DFT results

We ran DFT-r2SCAN on Na2O6TiU (P21/c) and found that its E_form is -2.95 eV per atom. When H3LaPt (I4/mcm) is calculated with DFT-r2SCAN, the E_form is -0.60 eV per atom. When CaPPt (P63/mmc) is calculated with r2SCAN+rVV10, the E_form is -1.24 eV per atom. When indium thiobromide (R3m) is calculated with optB86b-vdW, the E_form is -0.71 eV per atom. When CaLiSb (P-62m) is calculated with DFT-r2SCAN, the E_form is -1.10 eV per atom. We ran DFT-PBEsol on BaCaH6Rh2 (Fm-3m) and found that its E_form is -0.56 eV per atom. When Ba2GaTl3 (P21/m) is calculated with DFT-r2SCAN, the E_form is -0.50 eV per atom. We ran r2SCAN+D4 on Cl3HHg4O (Pm) and found that its E_form is -0.70 eV per atom. We ran r2SCAN+rVV10 on LiNO3 (R-3c) and found that its E_form is -1.09 eV per atom. Experimentally, it has a formation enthalpy of -482.2 kJ/mol (298 K). We ran DFT-r2SCAN on Rh3Sc2Zn (P-3m1) and found that its E_form is -0.94 eV per atom. We ran DFT-HSE06 on CsCuS (Cmcm) and found that its E_form is -0.90 eV per atom. When O11PbTa2V2 (R-3m) is calculated with DFT-r2SCAN, the E_form is -2.66 eV per atom. We ran DFT-r2SCAN on Ir3Mg (Imm2) and found that its E_form is -0.28 eV per atom. We ran DFT-r2SCAN on Zr2MoC2P (R3m) and found that its E_form is -0.85 eV per atom. When In3ICl2 (C2/m) is calculated with r2SCAN+rVV10, the E_form is -0.83 eV per atom. When Au2BiHgTl2 (Fmm2) is calculated with DFT-PBE, the E_form is -0.02 eV per atom. We ran DFT-PBEsol on B2Rh2Th (I4/mmm) and found that its E_form is -0.67 eV per atom. We ran r2SCAN+rVV10 on palladium monosulfide (P42/mmc) and found that its E_form is -0.44 eV per atom. In the lab, PdS (P42/m) shows a formation enthalpy of -75 kJ/mol. We ran DFT-r2SCAN on FrHg2 (Imma) and found that its E_form is -0.27 eV per atom. We ran DFT-r2SCAN on AlGa4GeSb4 (I-4) and found that its E_form is -0.16 eV per atom. We ran r2SCAN+rVV10 on Al2F8Mg (C222) and found that its E_form is -3.81 eV per atom. When CuDy2RbSe4 (Cmcm) is calculated with DFT-r2SCAN, the E_form is -1.76 eV per atom. When AlLi3P2 (Ibam) is calculated with DFT-r2SCAN, the E_form is -0.86 eV per atom. When Li2HCl3 (R-3m) is calculated with vdW-DF-cx, the E_form is -1.48 eV per atom. We ran r2SCAN+rVV10 on Bi2LaTe (Cmcm) and found that its E_form is -0.93 eV per atom. When Co4LiP4Sr (P4/mmm) is calculated with DFT-PBEsol, the E_form is -0.82 eV per atom. We ran DFT-r2SCAN on O8SnZr3 (P2) and found that its E_form is -3.23 eV per atom. We ran DFT-r2SCAN on B4BeNi4 (Immm) and found that its E_form is -0.21 eV per atom. We ran rev-vdW-DF2 on CaSb2Te4 (R-3m) and found that its E_form is -0.53 eV per atom. When Ca2PdH5 (I4mm) is calculated with r2SCAN+rVV10, the E_form is -0.57 eV per atom. We ran DFT-r2SCAN on B3CsO8W (P1) and found that its E_form is -2.46 eV per atom. We ran r2SCAN+rVV10 on Ge2PdPtSe2 (P21) and found that its E_form is -0.51 eV per atom.